Calculated properties

formula  case  functional  remark  result
clean TiN(100)  Mo(CO)6 adsorbed on a full inhibitor layer of diethyl sulfide (bound by Et2S → C2H5S* + C2H5*; 2.2 per nm²), less one molecule per cell,, 1.78 nm² cell  rev-vdW-DF2//r2SCAN+rVV10  not checked against measurements; the inhibitors move aside, over an unknown barrier  ΔE$_{ads}$ for the molecularly adsorbed state (negative = stable) -0.78 eV
amorphous HfO$_{2}$ with 6.7 OH per 100 Å² of surface  reaction HfI4 → HfI4* (between the inhibitors) at a full inhibitor layer of (dimethylamino)trimethylsilane (bound by SiMe3(NMe2) + H* → SiC3H9* + C2H7N; 2.5 per nm²), less one molecule per cell,, 1.19 nm² cell, gas at 10 Pa  transition-state theory on ωB97M-V//r2SCAN+rVV10  not checked against measurements; a higher saddle may lie on the way; a lower path may exist; from a constrained structure, not a true saddle; one patch of a glass that a learned potential made; the top may be a constrained point on the way into the layer; with estimated vibrations  log10(r$_{net}$ / s⁻¹) per site at 150 °C, competing reactions neglected -2.9; log10(r$_{net}$ / s⁻¹) per site at 250 °C, competing reactions neglected 0.0; log10(r$_{net}$ / s⁻¹) per site at 350 °C, competing reactions neglected 2.0
ruthenium (0001) surface with an ordered (2×2) oxygen adlayer in hcp hollows at 1/4 monolayer coverage  MoO2Cl2 adsorbed on a full inhibitor layer of aniline (bound by aniline → C6H6N* + ½ H2; 4.0 per nm²), less one molecule per cell,, 1.76 nm² cell  r2SCAN+rVV10  not checked against measurements  ΔE$_{ads}$ for the molecularly adsorbed state (negative = stable) -2.09 eV
clean Cu(111)  bis(cyclopentadienyl)dimethylhafnium adsorbed on a full inhibitor layer of acetylacetone (enol) (bound by Hacac → C5H7O2* + ½ H2; 2.7 per nm²), 1.48 nm² cell  transition-state theory on optB88-vdW//r2SCAN+rVV10  not checked against measurements; with estimated vibrations  Arrhenius parameter E$_{a}$ of molecular desorption at 250 °C 0.75 eV; common logarithm of k$_{des}$ in s⁻¹ for the molecularly adsorbed species leaving intact at 150 °C 8.9; common logarithm of k$_{des}$ in s⁻¹ for the molecularly adsorbed species leaving intact at 250 °C 10.6; common logarithm of k$_{des}$ in s⁻¹ for the molecularly adsorbed species leaving intact at 350 °C 11.7
α-cristobalite SiO$_{2}$(101) with 4.9 Q³ silanols per nm²  reaction O-H* + Ru(tmm)(CO)3 → O-Ru(CO)3(tmm·H)* (Ru(tmm)(CO)3 = tricarbonyl(trimethylenemethane)ruthenium) at a full inhibitor layer of (dimethylamino)trimethylsilane (bound by SiMe3(NMe2) + H* → SiC3H9* + C2H7N; 2.5 per nm²), 1.63 nm² cell, gas at 10 Pa  transition-state theory on optB88-vdW//r2SCAN+rVV10  not checked against measurements; from a constrained structure, not a true saddle; the product can fall back, so it assumes a further step that takes 1 s; with estimated vibrations  log10(r$_{net}$ / s⁻¹) per site at 150 °C, competing reactions neglected -24.4; log10(r$_{net}$ / s⁻¹) per site at 250 °C, competing reactions neglected -22.4; log10(r$_{net}$ / s⁻¹) per site at 350 °C, competing reactions neglected -21.0
amorphous Al$_{2}$O$_{3}$ with 7.2 OH per 100 Å² of surface  reaction O-H* + MoF6 → O-MoF5* + HF at a full inhibitor layer of acetic acid (bound by AcOH + OH* → C2H3O2* + H2O; 5.4 per nm²), 1.11 nm² cell, gas at 10 Pa  transition-state theory on HSE06-D3(BJ)//r2SCAN+rVV10  not checked against measurements; from a constrained structure, not a true saddle; one patch of a glass that a learned potential made; the constraint may raise the top; the inhibitors move aside, over an unknown barrier; the reference layer relaxed to a lower form; the slab has a lower form; the true top may be higher; with estimated vibrations  log10(r$_{net}$ / s⁻¹) per site at 250 °C, competing reactions neglected -27.8; log10(r$_{net}$ / s⁻¹) per site at 400 °C, competing reactions neglected -21.8; log10(r$_{net}$ / s⁻¹) per site at 550 °C, competing reactions neglected -17.9
clean W(110)  reaction Hf(OiPr)4 → C12H27HfO4* + H* (by C-H scission; Hf(OiPr)4 = tetraisopropoxohafnium) at a full inhibitor layer of aniline (bound by aniline → C6H6N* + ½ H2; 2.7 per nm²), 1.48 nm² cell, gas at 10 Pa  transition-state theory on rev-vdW-DF2//r2SCAN+rVV10  not checked against measurements; with estimated vibrations  log10 of the surface reaction rate constant relative to the adsorbed state, k in s⁻¹, T = 250 °C -1.9
Si(100)(2×1) saturated with one NH$_{2}$/H pair per dimer (all NH$_{2}$ on one side of the row)  reaction N-H* + Ru(EtCp)2 → N-Ru(EtCp)* + EtCpH (Ru(EtCp)2 = bis(ethylcyclopentadienyl)ruthenium) at a full inhibitor layer of butanethiol (bound by BuSH + NH2* → C4H9S* + NH3; 3.4 per nm²), less one molecule per cell,, 1.18 nm² cell, gas at 10 Pa  transition-state theory on HSE06-D3(BJ)//r2SCAN+rVV10  not checked against measurements; crowded by its periodic images; with estimated vibrations  log10 of the surface reaction rate constant relative to the adsorbed state, k in s⁻¹, T = 250 °C -23.9
native oxide of molybdenum, modeled as amorphous MoO$_{3}$ with 4.1 OH per nm²  reaction O-H* + Mo(MeCp)(CO)2(NO) → O-Mo(CO)2(NO)* + MeCpH (Mo(MeCp)(CO)2(NO) = dicarbonyl(methylcyclopentadienyl)(nitrosyl)molybdenum), 1.46 nm² cell, gas at 10 Pa  transition-state theory on HSE06-D3(BJ)//r2SCAN+rVV10  r2SCAN+rVV10 missed its lab check on sticking probabilities; a higher saddle may lie on the way; a lower path may exist; a spin crossing wasn't calculated; a structure isn't fully relaxed; one patch of a glass that a learned potential made; with estimated vibrations  log10(r$_{net}$ / s⁻¹) per site at 150 °C, competing reactions neglected -4.8; log10(r$_{net}$ / s⁻¹) per site at 250 °C, competing reactions neglected -4.4; log10(r$_{net}$ / s⁻¹) per site at 350 °C, competing reactions neglected -4.0; log10(r$_{net}$ / s⁻¹) per site at 450 °C, competing reactions neglected -3.8
Si(100)-(2×1), with one NH2 and one H on each dimer, and every NH2 on the same side of the row versus amorphous SiO2 with 4.1 OH per nm²  initial uptake of RuO4 with no inhibitor, precursor at 10 Pa  transition-state theory on rev-vdW-DF2//r2SCAN+rVV10 (no better than guessing on published processes)  this method missed its lab check on sticking probabilities; first steps on ideal surfaces, not a film's selectivity; one patch of a glass that a learned potential made; the limits are for a further step that takes 1 s or no time; the slab has a lower form; this approach missed its lab check on selectivity  lower limit on the log10 ratio of the uptake rate on nitrided Si to that on SiO$_{2}$ at 150 °C 12.2; lower limit on the log10 ratio of the uptake rate on nitrided Si to that on SiO$_{2}$ at 250 °C 10.7; lower limit on the log10 ratio of the uptake rate on nitrided Si to that on SiO$_{2}$ at 350 °C 9.6; upper bound of log10(r$_{N}$-Si/r_SiO$_{2}$) at 150 °C 24.7; upper bound of log10(r$_{N}$-Si/r_SiO$_{2}$) at 250 °C 23.1; upper bound of log10(r$_{N}$-Si/r_SiO$_{2}$) at 350 °C 21.9
bare TaN(100), cubic phase, distorted  reaction HfCp2Cl2 → C10H9Cl2Hf* + H* (by C-H scission, with the H going to the surface's N; HfCp2Cl2 = dichlorobis(cyclopentadienyl)hafnium), 1.54 nm² cell, gas at 10 Pa  transition-state theory on rev-vdW-DF2//r2SCAN+rVV10  this method missed its lab check on sticking probabilities; a structure isn't fully relaxed; its electronic state is in doubt; the ideal slab's distortion is peculiar to this cell; with estimated vibrations  log10 of the surface reaction rate constant relative to the adsorbed state, k in s⁻¹, T = 250 °C 6.3
clean Mo(110)  MoCl5 adsorbed on a full inhibitor layer of (dimethylamino)dimethyl(3,3,3-trifluoropropyl)silane (bound by SiMe2(C2H4CF3)(NMe2) → SiC7H15NF3* + ½ H2; 2.0 per nm²), less one molecule per cell,, 1.54 nm² cell, gas at 10 Pa  transition-state theory on optB88-vdW//r2SCAN+rVV10  not checked against measurements; its electronic state is in doubt; with estimated vibrations  log10 of the equilibrium fractional coverage by the intact molecule at 400 °C, ignoring reactions 0.0
a-Si$_{3}$N$_{4}$ with an areal density of 4.3 per nm² for NH$_{2}$ and 4.3 per nm² for NH  reaction [C8H18O3P]* + Mo(CO)6 → [C8H18O3P]Mo(CO)5* + CO at a full inhibitor layer of octylphosphonic acid (bound by OctPO3H2 + NH2* → PC8H18O3* + NH3; 4.3 per nm²), less one molecule per cell,, 1.16 nm² cell, gas at 10 Pa  transition-state theory on rev-vdW-DF2//r2SCAN+rVV10  not checked against measurements; its edge-sharing tetrahedra may be unusually reactive; one patch of a glass that a learned potential made; the reference layer relaxed to a lower form; the slab has a lower form; with estimated vibrations  activation energy for reaction out of the adsorbed state from the Arrhenius equation at 250 °C 2.07 eV; log10 of the surface reaction rate constant relative to the adsorbed state, k in s⁻¹, T = 250 °C -7.7; log10 of the backward rate constant (s⁻¹) at 250 °C 4.9; log10 of the probability of reaction per gas-surface collision at 250 °C -21.1